1. m-ZrO2, substitutional nitrogen impurity at the oxygen site complexed with a substitutional aluminum impurity at the zirconium site, charge +1, spin 1/2, on the O site with 3 Zr at a mean 2.09 Å, about C1 symmetry, nucleus: Zr with 7 O at 2.01 to 2.36 Å, 3.28 Å from the atom with the most spin: PBEsol on HSE06 geometries (remark: this charge is never the stable one) quadrupole coupling eQVzz/h of ⁹¹Zr 34.1 MHz, net spin on the atom (in its Voronoi cell) 0.012 electrons
2. ordered Hf0.5Zr0.5O2 (Pc), substitutional tungsten impurity at the hafnium site, polar orthorhombic phase, Hf and Zr in alternate (001) planes, charge -2, spin 1, about C1 symmetry, nucleus: Zr with 7 O at 2.06 to 2.33 Å and 1 W at 2.87 Å, 2.87 Å from the atom with the most spin: DD-PBE0 on HSE06 geometries (remark: not checked against measurements; this charge is never the stable one) quadrupole coupling eQVzz/h of ⁹¹Zr 28.0 MHz